Computed values

- orthorhombic V2C: r²SCAN absorption of a small sphere in water (400 to 700 nm) 12 μm²/μm³, absorption of a small sphere in water (700 to 1350 nm) 3.9 μm²/μm³
- LaRhPdSbAs [P4/nmm]: r²SCAN absorption of a small sphere in water (400 to 700 nm) 18 μm²/μm³, absorption of a small sphere in water (700 to 1350 nm) 8.8 μm²/μm³
- LaNiRhGaAs [P4/nmm]: r²SCAN absorption of a small sphere in water (400 to 700 nm) 21 μm²/μm³, absorption of a small sphere in water (700 to 1350 nm) 7.1 μm²/μm³
- Ca3PdIn3Sn2 [P-62m]: r²SCAN absorption of a small sphere in water (400 to 700 nm) 17 μm²/μm³, absorption of a small sphere in water (700 to 1350 nm) 4.3 μm²/μm³